Computed values

We ran r2SCAN on orthorhombic YCu6Al5 [Fddd] and found that its calculated band gap is 0.0 eV.
When C12H36AlCl3O6S6 [R-3] is calculated with HSE06, the calculated band gap is 5.5 eV.
We ran HSE06 on tetragonal Ta4SeS [P4mm] and found that its calculated band gap is 0.0 eV.
We ran HSE06 on tetragonal Ra3Mn2S6 [I4/mmm] and found that its calculated band gap is 0.0 eV.
When monoclinic CdZn2F6 [C2/m] is calculated with HSE06, the calculated band gap is 5.5 eV.
We ran r2SCAN+rVV10 on Cs6K3AlBi4 [P63/mmc] and found that its calculated band gap is 0.7 eV.
When CH6CaN2O10Re2 [P-1] is calculated with HSE06, the calculated band gap is 4.8 eV.
When Rb2BaP2O6 [C2/m] is calculated with HSE06, the calculated band gap is 6.0 eV.